First-principles data

Q: What does harmonic transition-state theory on optB88-vdW//rev-vdW-DF2 give for the reaction CH<sub>3</sub>CH(CH<sub>3</sub>)OH* → CH<sub>3</sub>CH(CH<sub>3</sub>)O* + H* on Ru(0001) precovered with 1.3 DMPD per nm² (1.59 nm² cell, dmpd: 2,4-dimethylpentadienyl) (remark: the same calculation in rev-vdW-DF2 missed its lab check on clean surfaces' barriers; any barrier to entering the layer is left out; may be too fast, as any rise to the separated fragments isn't counted)?
A: The log10(reaction probability per collision from the gas) at 300 °C, site blocking by the layer ignored is -0.5.